According to r2SCAN+rVV10, ThCr2Si2-type SrCo2Si2 has a calculated electronic band gap of 0.00 eV.